Simulation summary

transition-state theory with Eckart tunneling on PW6B95-D3(BJ)//ωB97X-D3(BJ) run on the gas-phase protolysis GeHI3 + HI → GeI4 + H2 (remark: the same calculation in ωB97M-V missed its lab check on rates) finished: log10 of the rate constant in cm³ molecule⁻¹ s⁻¹ (100 °C, high-pressure limit) = -35.8, log10 of the rate constant in cm³ molecule⁻¹ s⁻¹ (200 °C, high-pressure limit) = -31.1, log10 of the rate constant in cm³ molecule⁻¹ s⁻¹ (300 °C, high-pressure limit) = -28.0, log10 of the rate constant in cm³ molecule⁻¹ s⁻¹ (400 °C, high-pressure limit) = -25.8